Computed values

r²SCAN+rVV10 predicts that demicheleite-(Cl) (BiSCl) has an energy relative to competing phases of 28 meV per atom.

DFT (r2SCAN) predicts that Sc3O3(BO3) (P63/m) has a heat of formation of -3.51 eV/atom.

DFT (r2SCAN) predicts that B27-TiB has a mass per unit volume of 4.60 g cm⁻³, an energy relative to competing phases of -19 meV per atom, a cohesive energy per atom of 6.33 eV/atom and a N(E_F) of 0.45 per eV per atom. In the lab, it shows a density of 4.5 g/cm³ and a cohesive energy of 279 kcal/mol (298 K).

r²SCAN, of the electrons alone, at long wavelengths gives Ac₂Ge₃O₉ (I23) an index of refraction (n) of 1.957 and an optical anisotropy Δn of 0.000.

r²SCAN, for the best-conducting or the mean polarisation predicts that CaPdPtGe₂ (I4̄m2) (remark: above a zero of ε1 at 2.51 eV that is too damped to count) has a lowest plasmon energy for the most conductive or the average polarisation of 15.09 eV.

DFT (r2SCAN) predicts that MgCd₇O₈ (P3m1) has a mean atomic volume of 15.6 Å^3/atom.

r²SCAN+rVV10 predicts that TlPbTeBr (Cmcm) has a heat of formation of -0.71 eV/atom.

DFT (r2SCAN) gives LuPd₂Pt (P4/mmm) a heat of formation of -0.99 eV/atom.